| Crystal | Symmetry | Case | Functional | Remark | Result | experiment |
|---|---|---|---|---|---|---|
| AlGaLaZn2 | Imm2, orthorhombic | - | GGA-PBEsol | - | polycrystalline longitudinal elastic wave velocity v_l 4.877 km/s; polycrystalline transverse sound velocity 2.849 km/s; Debye characteristic temperature from elastic data 351.8 K | - |
| ordered Ga0.75Al0.25P0.25As0.75 | Pmm2, orthorhombic | +1.5% biaxial strain in the (001) plane | GGA-PBEsol | - | strain energy E_s 3.550 meV atom⁻¹; half-trace of the in-plane stress tensor (compression negative) 1.689 GPa | - |
| FH2K2Na | Cm, monoclinic | +2.4% biaxial strain in the (001) plane, other dimensions held | r²SCAN | - | calculated lowest direct bandgap 3.839 eV | - |
| Al3BN2P2 | Pm, monoclinic | - | PET-OMat-S (machine-learned potential) | without LO-TO splitting | highest phonon wavenumber at q = 0 (without LO–TO splitting) 798 cm-1 | - |
| InLaSnY | F-43m, cubic | on the lattice of CaLaInSn | r²SCAN | - | DOS within ~0.2 eV of E_F 0.763 states/eV per atom; average band velocity magnitude at E_F 4.376 10⁵ m/s; isotropically averaged Drude plasma energy 4.303 eV; orientationally averaged ρλ figure of merit 17.65 10⁻¹⁶ Ω m² | - |
| ordered In0.6Al0.4Sb0.4As0.6 | R3m, rhombohedral | +2% uniaxial strain along [1-100] | r²SCAN | - | atomic volume 29.1 A^3/atom | - |
| CsI | Fm-3m, cubic | - | MS0 | - | calculated lowest direct bandgap 4.644 eV | CsI (B2 (CsCl-type), Pm-3m): band gap 6.3 eV |
| IrTi2Zn5 | I4/mmm, tetragonal | - | GGA-PBEsol | - | heat of formation -0.27 eV/atom | - |
| AlRu3Ti2 | P4/mmm, tetragonal | - | MS2 | - | atomic volume 13.9 A^3/atom | - |
| zinc-blende SZn | - | +1.6% biaxial strain in the (110) plane | r²SCAN | - | lowest zone-center optical phonon frequency (negative if imaginary) 258.7 cm-1; average lattice thermal conductivity at 300 K 30.20 W/(m K); mean phonon thermal conductivity κ_ph at 300 K, excluding phonon-isotope scattering 32.73 W/(m K) | unstrained SZn (zincblende, F-43m): thermal conductivity 0.26 W/(cm K) (300 K) |
| LaLuO6SiZn | R3, rhombohedral | - | BEEF-vdW | without LO-TO splitting | highest phonon wavenumber at q = 0 (without LO–TO splitting) 701 cm-1 | - |
| GaSi2Y | P4/mmm, tetragonal | - | GGA-PBEsol | - | C33 124.6 GPa; C44 52.92 GPa; isotropically averaged Drude plasma energy 7.341 eV; Drude plasma frequency for light polarized in the basal plane 7.297 eV; intraband plasma frequency ω_p (E ∥ c) 7.429 eV; orientationally averaged ρλ figure of merit 9.389 10⁻¹⁶ Ω m² | - |